Simulation summary

crystal; space group; functional; remark; formation energy per atom [eV/atom]; lab value
Ba2MoO4; I4/mmm; DFT-r2SCAN; -; -2.7; -
AlMo2PtTiW3; P1, #1; DFT-PBEsol; -; -0.2; -
CuMnZn3Zr; R3m, #160; PET-OMat-S (machine-learned potential); -; -0.1; -
Ir2O6Sn; C2/m, #12; r2SCAN+D3(BJ); -; -1.0; -
Br4Cl2TeTl2; C2/m, #12; DFT-HSE06; -; -0.8; -
Au2Ba5Sr2; P-3m1, #164; r2SCAN+D3(BJ)-ATM+SOC; doubtful: it includes the strain energy of another functional's geometry; -0.3; -
Au2BaP4; Fddd, #70; MACE-MPA-0 (machine-learned potential); -; -0.5; -
PtRh2Ru; P4mm, #99; DFT-r2SCAN; -; 0.0; -
La5PSb4; I4/mmm; DFT-r2SCAN; -; -1.6; -
AgPd2Pt8; C2/m, #12; DFT-PBEsol; -; 0.0; -
NiSn3; P63/m, #176; rVV10; doubtful: it includes the strain energy of another functional's geometry; 0.0; -
AtBrMg; C2/m, #12; DFT (LDA); -; -1.4; -
Cu3Sn; P63/mmc; DFT-HSE06; doubtful: it includes the strain energy of another functional's geometry; 0.0; Cu3Sn (phase not stated): formation enthalpy -8 kcal/mol
Ge2Ta2Ti; P4/mbm, #127; DFT-HSE06; doubtful: it includes the strain energy of another functional's geometry; -0.5; -
GeIr2LaSi; I4mm, #107; DFT-PBEsol; -; -0.9; -
BrLiO2Po; P21/m, #11; DFT-HSE06; -; -1.3; -
Se3Ta2; P21/m, #11; DFT-r2SCAN; -; -0.8; -
Zn3SeTe2; P63mc; PET-OMat-S (machine-learned potential); -; -0.5; -
Au8Li3; C2/m, #12; OFR2; doubtful: it includes the strain energy of another functional's geometry; -0.3; -
LaRhNiP2; P4/nmm; DFT-r2SCAN; -; -1.2; -
B2Ga2InP5; R3m, #160; DFT-HSE06; -; -0.1; -
SrRhBi; P21/m; DFT-HSE06; doubtful: it includes the strain energy of another functional's geometry; -0.7; -
BaCo2N2; I4/mcm, #140; PET-OMat-S (machine-learned potential); -; -0.4; -
CaMgP2Sr; Cmc21, #36; DFT-PBEsol; -; -1.1; -